Computed values

Compound & Case & Functional & Remark & Result \\
\hline
a-Si3N4 with 4.3 NH2/nm² and 4.3 NH/nm² & reaction N-H* + HfCp2Me2 → N-Hf(C5H5)2Me* + CH4 (HfCp2Me2 = bis(cyclopentadienyl)dimethylhafnium) at a full inhibitor layer of acetylacetone (enol) (bound by Hacac + NH2* → C5H7O2* + NH3; 3.4 per nm²), less one molecule per cell,, surface cell area 1.16 nm², p = 10 Pa & transition-state theory on r2SCAN+rVV10 & not checked against measurements; its edge-sharing tetrahedra may be unusually reactive; one patch of a glass that a learned potential made; the slab has a lower form; with estimated vibrations & log10 of the net rate per site in s⁻¹ at 150 °C, ignoring competing reactions -26.0; log10 of the net rate per site in s⁻¹ at 250 °C, ignoring competing reactions -21.6; log10 of the net rate per site in s⁻¹ at 350 °C, ignoring competing reactions -18.6 \\
polar orthorhombic (Pca21) ZrO2 with Sn on 6.25% of the cation sites & stress-free, one quasi-random Zr30Sn2O64 cell & PBEsol & not checked against measurements & B_H 193 GPa; Hill-averaged shear modulus 100 GPa \\
solid C12H26Br2GeN2 (SMILES CC1C(C)[N](C(C)(C)C)[Ge]([Br])([Br])[N]1C(C)(C)C) & P21/c molecular crystal, 4 f.u. per primitive unit cell, hypothetical packing using the Si analogue as template, disorder reduced to one ordered configuration & rev-vdW-DF2 & this method missed its lab check on differences between like compounds; this functional's sublimation energies depend on the pseudopotentials & static sublimation energy without vibrational contributions 103.1 kJ mol⁻¹; ΔH_subl at 298 K (est., static energy less 2RT) 98.2 kJ mol⁻¹; negative of the intermolecular contribution to the lattice energy (−U_inter) 106.0 kJ mol⁻¹; intramolecular energy change on going from the crystal conformation to the relaxed gas-phase conformation -2.9 kJ mol⁻¹ \\
reaction Co(acac)* + O* → Co* + CH3C(O)2CHC(CH3)O* on Co(0001) & acac: acetylacetonate & rev-vdW-DF2 & this method puts whole depositions too far uphill & surface reaction energy ΔE, each adsorbate in its own cell 0.94 eV \\
w-AlN & La(Al) defect & r²SCAN & - & r_min(La–N), charge state q = +1 2.24 Å; magnitude of the La displacement from its lattice site for defect charge +1 0.18 Å \\
the gas-phase ligand exchange NbH3Cp2 + Al(CH3)3 → NbH2(CH3)Cp2 + AlH(CH3)2 & - & PW6B95-D3(BJ)//ωB97X-D3(BJ) & not checked against measurements & enthalpic barrier at 298 K from infinitely separated reactants along the singlet reaction path 92.9 kJ mol⁻¹ \\
Al3Sc (L12, Cu3Au structure type), Σ5 (210)[001] symmetric tilt GB, Si on Sc site & Γ = 1/1.12 atoms/nm² & RPBE & not checked against measurements & Rice-Wang ΔW_sep per solute, no solute migration to a better surface site after cleavage (< 0 embrittling) -0.26 eV \\
the gas-phase ion-pair formation e⁻ + SiMe(NH2) → Si(NH2)⁺ + CH3⁻ + e⁻ & - & r2SCAN-D4//ωB97X-D3(BJ) & not checked against measurements & thermodynamic energy threshold E_thr at 0 K 10.01 eV \\